DFT results

## hydroxylated monoclinic ZrO2(-111), with 4.5 bridging OH per nm², surface Zr atom (bonded to 6 O, and to O of the adsorbate; 1.5 Å below the adsorbate-free surface's top heavy atom; one of 2 alike) beside reacted hexafluoroacetylacetone (enol) (split into C5HF6O2 (on Zr) and H (on O)), coverage 0.75 per nm²
r2SCAN on r2SCAN+rVV10 geometries results
remark: other products may be lower
ground-state Bader charge of Zr: 2.67 e
q_Bader(Zr) with the core hole (hole charge included): 2.72 e
spread of initial-state Zr 3d5/2 binding-energy shifts over like sites (maximum minus minimum): 0.09 eV